optB88-vdW run on As₄Ga₂In₃Sb (R3m) (remark: doubtful: it includes the strain energy of another functional's geometry) finished: ΔH_f = -0.2 eV/atom
optB88-vdW run on Pt₂Se₅TeZr (Cm) finished: ΔH_f = -0.6 eV/atom
PET-MAD-S 1.6 (machine-learned potential) run on Ag₂InSc₃ (P4/mmm) finished: ΔH_f = -0.4 eV/atom
r²SCAN run on Si13C (I-4m2) finished: ΔH_f = 0.1 eV/atom